formula & space group & system & method & energy of formation [eV per atom] & measured \\
\hline
BaNiAl₄ intermetallic & Pmma, orthorhombic & - & r2SCAN & -0.41 & - \\
Ba7CaZn16O24 & Fmmm & - & r2SCANh & -2.04 & - \\
rhombohedral Sb₂Se₃ & R-3m, rhombohedral & - & r2SCAN+rVV10 & -0.27 & Sb2Se3 (Pnma): formation enthalpy -128.7 kJ/mol (298.15 K) \\
potassium barium aluminum fluoride KBa₂Al₂F₁₁ & I4/mmm, tetragonal & - & r2SCAN & -3.96 & - \\
cesium cadmium gold sulfide CsCdAuS₂ & Cmme, orthorhombic & - & r2SCAN & -0.89 & - \\
lanthanum nickel phosphide La₂NiP & Cmcm, orthorhombic & - & r2SCAN & -1.01 & - \\
sodium lithium selenide NaLiSe & Pnma, orthorhombic & - & r2SCAN+rVV10 & -1.36 & - \\
Zr2S3 & C2/m & - & r2SCAN+rVV10 & -1.89 & - \\
BiSb₃Se₆ & P2₁/m, monoclinic & - & r2SCANh & -0.29 & - \\
BaGeSi₃O₉ & P-6c2, hexagonal & - & r2SCAN & -2.87 & - \\
Cu₅₆Si₈N & F-43m, cubic & spin-restricted & r2SCAN & 0.00 & - \\
La₃Cu₂In₃ intermetallic & Cmcm, orthorhombic & - & r2SCAN+rVV10 & -0.46 & - \\
barium magnesium fluoride BaMgF₄ & Cmc2₁, orthorhombic & - & HSE06 & -3.87 & - \\
CaYCuAs2 & P63mc & - & r2SCAN & -1.27 & - \\
IrSn₂ intermetallic & Fm-3m, cubic & - & r2SCAN & -0.30 & - \\
SrGeO2 & Pmmn & - & r2SCAN+rVV10 & -2.28 & - \\
In2Te2S & Cc & - & r2SCAN+rVV10 & -0.49 & - \\
SrRh2B2 & Fddd & - & PBEsol & -0.56 & - \\
Ti₅Co₆Al intermetallic & Immm, orthorhombic & - & r2SCAN & -0.47 & - \\
HfVAs & Pnma & - & r2SCAN & -0.90 & - \\
Ti10CoSnSb4 & I422 & - & r2SCAN & -0.51 & - \\
As₂Te₂S & P2₁/c, monoclinic & - & r2SCAN+rVV10 & -0.06 & - \\
copper indium gallium selenide Cu₃In₂GaSe₆ & C2, monoclinic & - & r2SCAN & -0.56 & - \\
Cd₂AsCl₂ & P2₁/c, monoclinic & - & r2SCAN+rVV10 & -0.91 & - \\